DFT results

3C-carborundum (space group #216), Si-site Pb (PbSi), charge state q = 0; HSE (remark: from a small supercell, whose images affect the defect strongly); diagonal element of the isotropic on-site force-constant matrix of Pb: 24.3 eV/Å²